Calculated properties

Q: What does r2SCAN+rVV10 give for polar orthorhombic (Pca21) ZrO2 (clamped to the polar phase's (101) plane at +2% biaxial strain, in its own lowest orientation)?
A: The mean Bader charge of Zr is 2.69 e and the mean Bader charge of O is -1.35 e.

Task: estimate the r2SCAN result for an O atom (neighbours Ga at 1.84 Å (which has 4 O), Ga at 1.86 Å (4 O), Ga at 1.98 Å (3 O); 2.16 Å from the defect) at an O vacancy (charge 0; the missing O was bonded to 3 Ga; nearest metals Ga at 1.4 Å, Ga at 1.6 Å, Ga at 2.3 Å, Ga at 3.1 Å and Ga at 3.6 Å) in amorphous Ga2O3 (a-Ga2O3) (remark: not checked against measurements; a learned potential made the glass; with the core hole its sign may differ).
Answer: initial-state O 1s binding-energy shift (relative to its element's mean in the defect-free film) 0.86 eV and initial-state O 1s binding-energy shift (relative to the same atom without the defect) 0.73 eV

Task: estimate the HSE06 on r2SCAN geometries result for an O atom (bonded to 1 In and 3 Zn; 3.66 Å from the defect) at an O vacancy (charge +2; the missing O was bonded to 3 In and 1 Zn; nearest metals In at 2.1 Å, In at 2.4 Å, In at 2.7 Å, Zn at 2.8 Å and Zn at 3.4 Å) in non-crystalline In–Ga–Zn oxide with [In]:[Ga]:[Zn] = 2:1:3 (remark: such values missed their lab check; a learned potential made the glass; includes a lasting rearrangement of the glass; the sign means little, as η is near 1).
Answer: quadrupole coupling C_Q of ¹⁷O 2.54 MHz

Task: estimate the DD-PBE0 on HSE06 geometries result for B on Al's site next to Zr on Al's site in wurtzite AlN in P63mc (charge -1, spin 1, about Cs symmetry, nucleus: Al with 4 N at 1.87 to 1.90 Å, 5.39 Å from the atom with the most spin, mean of 2 alike) (remark: sensitive to the k-mesh; the isotropic part lacks core polarization).
Answer: isotropic ²⁷Al hyperfine coupling a 9.16 MHz and axial ²⁷Al hyperfine coupling b (A∥ = a + 2b) 0.63 MHz

Q: What does r2SCAN give for an O atom (bonded to 3 Ga; 2.46 Å from the defect) at an O vacancy with two H 3.9 and 4.1 Å away (charge 0; as two H on metals; the missing O was bonded to 3 Ga; the metals nearest to the vacant site are Ga at 2.1 Å, Ga at 2.1 Å, Ga at 2.8 Å, Ga at 2.9 Å and Ga at 2.9 Å) in a-InGaO (In:Ga = 1:5) (remark: not checked against measurements; a learned potential made the glass; includes a lasting rearrangement of the glass; with the core hole its sign may differ)?
A: The initial-state O 1s binding-energy shift (relative to its element's mean in the defect-free film) is 0.17 eV and the initial-state O 1s binding-energy shift (relative to the same atom without the defect) is -0.15 eV.

Task: estimate the ωB97M-V/C-PCM//B3LYP-D4 result for the aqueous cleavage of the Si-N bond of Si(CH3)(OH)2-NHSiH3 (a cluster model of SiCN) by HF2⁻ with NH4⁺ (3 further explicit waters, etchant at 1 mol/L, its parts already together, associative path) (remark: this method missed its lab check; ωB97M-V's Si-N barriers are far below those from measured etch rates).
Answer: Gibbs energy barrier at 25 °C (largest rise from the reactants or any minimum reached first) 70.2 kJ/mol and log10 of the Eyring rate per bond in s⁻¹ (25 °C, 1 mol/L of preassociated etchant) 0.5

Q: What does r2SCAN+rVV10//rev-vdW-DF2 give for SiCl4 on TaSi2(10-12) with Si termination and an I precoverage of 6.5 per nm² (A = 1.53 nm²) (remark: the same calculation in rev-vdW-DF2 missed its lab check on clean surfaces; the surface itself rearranges; an adsorbed state may be short-lived; the search may have missed a lower arrangement of the layer)?
A: The adsorption energy (negative if bound) is -0.49 eV and the change in adsorption energy from the clean surface (positive if weaker) is -0.06 eV.

Task: estimate the PBEsol on HSE06 geometries result for F on O's site next to a vacancy of Si in ZrSiO4 in I41/amd (charge 0, spin 1/2, about Cs symmetry, nucleus: Si with 4 O at 1.62 to 1.63 Å, 3.38 Å from the atom with the most spin) (remark: the isotropic part lacks core polarization).
Answer: isotropic ²⁹Si hyperfine coupling a 0.40 MHz and axial ²⁹Si hyperfine coupling b (A∥ = a + 2b) -0.35 MHz